We ran PET-MAD-S 1.6 (machine-learned potential) on a neutral zirconium vacancy (V_Zr) in orthorhombic Ga3Mg3Zr2 in Pmmm (32-atom simulation cell, with respect to the elemental phases) and found that its formation enthalpy is 1.99 eV.

We ran PBEsol+DMFT on a (100) film of Co3Pt4Ni2 (about 8 Å thick (on the ordered crystal's own axes), with Al for the outermost Pt) and found that its highest long-lived on-site d-electron moment in the paramagnetic (PM) phase is 1.702 Bohr magnetons and its maximum short-time (τ = 0) d-shell moment is 1.924 Bohr magnetons.